DFT-PBEsol run on ZnMgSiO4 [Imma], ε_biax = -1.6% in the (001) plane finished: lattice constant a = 5.539 Å, lattice constant b = 5.667 Å, lattice constant c = 8.668 Å, density = 4.438 g/cm³, mean distance to the nearest neighbour = 1.850 Å, shortest distance from Zn to its first shell of neighbours = 2.017 Å
PBE+D3(BJ) run on SnGa2CdO6 [P-3m1] finished: lattice constant a = 3.254 Å, lattice constant c = 13.57 Å, density = 6.224 g/cm³, mean distance to the nearest neighbour = 1.976 Å
DFT-PBEsol run on InScY2N4 [C2/m] finished: lattice constant a = 10.92 Å, lattice constant b = 3.346 Å, lattice constant c = 5.808 Å, density = 6.251 g/cm³, mean distance to the nearest neighbour = 2.318 Å, β of the conventional cell = 99.76 °
DFT (r2SCAN) run on Ti2TaHfO8 [Pmmm], ε_biax = -1% in the (001) plane finished: lattice constant a = 3.045 Å, lattice constant b = 6.562 Å, lattice constant c = 6.734 Å, density = 7.197 g/cm³, mean distance to the nearest neighbour = 1.985 Å, shortest distance from Ti to its first shell of neighbours = 1.950 Å
DFT (r2SCAN) run on In2BSb3 [P-3m1], ε_biax = +2% in the (11-20) plane finished: lattice constant a = 3.506 Å, lattice constant c = 14.28 Å, density = 6.728 g/cm³, mean distance to the nearest neighbour = 2.898 Å, shortest distance from In to its first shell of neighbours = 3.363 Å, longest distance from In to its first shell of neighbours = 3.625 Å
DFT-PBE run on ordered Hg0.8Zn0.2Te [I-4m2], ε_biax = +1.5% in the (110) plane finished: lattice constant a = 4.636 Å, lattice constant c = 33.34 Å, density = 6.984 g/cm³, mean distance to the nearest neighbour = 2.840 Å, shortest distance from Zn to its first shell of neighbours = 2.734 Å, longest distance from Zn to its first shell of neighbours = 2.734 Å
DFT-PBE run on ordered Hf0.25Ti0.75Si [Pmmm], ε_biax = +1% in the (001) plane finished: lattice constant a = 3.747 Å, lattice constant b = 4.372 Å, lattice constant c = 7.585 Å, density = 5.806 g/cm³, mean distance to the nearest neighbour = 2.647 Å, shortest distance from Hf to its first shell of neighbours = 2.716 Å
r2SCAN+D3(BJ) run on AlB3N2As2 [Imm2] finished: lattice constant a = 3.069 Å, lattice constant b = 15.97 Å, lattice constant c = 4.901 Å, density = 3.280 g/cm³, mean distance to the nearest neighbour = 1.760 Å
DFT-PBEsol run on LiAgTaNbO6 [R3], -1% uniaxial strain along [1-100] finished: lattice constant a = 5.299 Å, lattice constant c = 13.92 Å, density = 7.090 g/cm³, mean distance to the nearest neighbour = 1.973 Å, shortest distance from Li to its first shell of neighbours = 2.144 Å, longest distance from Li to its first shell of neighbours = 2.256 Å
DFT-PBE run on Ge (germanium) [Ia-3], under an applied pressure of 2.5 GPa finished: lattice constant a = 6.963 Å, density = 5.715 g/cm³, mean distance to the nearest neighbour = 2.464 Å [experimental value: Ge (BC8, Ia-3): a = 6.932 Å (298 K, metastable, recovered from high pressure, powder X-ray diffraction); Ge (δ, cubic, Ia-3): density = 5846 kg/m³, or 5.846 g/cm³ (metastable, decompressed from high pressure)]
DFT-PBEsol run on IrRuNa4O6 [C2], uniaxially strained by +1.5% along [100] finished: lattice constant a = 5.507 Å, lattice constant b = 9.346 Å, lattice constant c = 5.561 Å, density = 5.921 g/cm³, mean distance to the nearest neighbour = 2.105 Å, shortest distance from Ir to its first shell of neighbours = 2.048 Å
DFT-PBE run on GaInO3 [Cm], uniaxially strained by +1% along [010] finished: lattice constant a = 12.82 Å, lattice constant b = 3.308 Å, lattice constant c = 6.136 Å, density = 6.050 g/cm³, mean distance to the nearest neighbour = 1.965 Å, shortest distance from O to its first shell of neighbours = 1.896 Å
DFT-PBEsol run on TiHfC [R3m], ε_biax = +1% in the (10-10) plane finished: lattice constant a = 3.166 Å, lattice constant c = 15.05 Å, density = 9.022 g/cm³, mean distance to the nearest neighbour = 2.155 Å, shortest distance from C to its first shell of neighbours = 2.105 Å, longest distance from C to its first shell of neighbours = 2.269 Å
DFT-PBE run on VCSi [Fdd2], under an applied pressure of 1.5 GPa finished: lattice constant a = 4.971 Å, lattice constant c = 7.255 Å, density = 4.841 g/cm³, mean distance to the nearest neighbour = 1.996 Å, mean distance from the V site to its 3 nearest neighbours = 2.133 Å
DFT-PBEsol run on Fe2BiTiO6 [R3] finished: lattice constant a = 5.270 Å, lattice constant c = 14.06 Å, density = 6.845 g/cm³, mean distance to the nearest neighbour = 1.984 Å, shortest distance from Bi to its first shell of neighbours = 2.276 Å, longest distance from Bi to its first shell of neighbours = 2.456 Å
DFT-PBEsol run on Ag4TeO5 [P-1], ε_biax = +2% in the (010) plane finished: lattice constant a = 6.138 Å, lattice constant b = 6.223 Å, lattice constant c = 8.606 Å, density = 7.541 g/cm³, mean distance to the nearest neighbour = 2.062 Å, shortest distance from Ag to its first shell of neighbours = 2.079 Å